Simulation summary

According to r2SCAN+SOC, BaBF5 (space group Pmn2_1) has an electron effective mass m* of 0.60 m_0. According to r2SCAN+rVV10, a nanosheet of YHBrI (space group P-3m1) (3L) has an electron effective mass m* of 1.31 m_0. At the GLLB-SC level, BaSrSbI (space group R3m) shows an electron effective mass m* of 0.45 m_0. According to mBJ, YIn2GaAl3N7 (space group Cm) has an electron effective mass m* of 0.31 m_0. According to r2SCAN+D3(BJ), a nanosheet of HfSeHBr (space group R3m) (1L) has an electron effective mass m* of 1.23 m_0. At the HISS level, TlAsSe3 (space group P2_1) shows an electron effective mass m* of 0.27 m_0. According to mBJ, Li5AgO4 (space group C2/m) has an electron effective mass m* of 1.13 m_0. According to LDA, CsTaP2O8 (space group C2/m) has an electron effective mass m* of 0.99 m_0. At the GGA-PBEsol level, KRb3Na2Ir2Br12 (space group Cm) (remark: doubtful) shows an electron effective mass m* of 0.92 m_0. At the HSE level, ordered In0.25Al0.5Ga0.25P0.75Sb0.25 (space group Pm) shows an electron effective mass m* of 0.17 m_0. According to HSE, ordered Mg0.5Cd0.5Se0.5Te0.5 (space group Cc) has an electron effective mass m* of 0.16 m_0. According to rev-vdW-DF2, SiSTe (space group P2_1/c) has an electron effective mass m* of 0.56 m_0.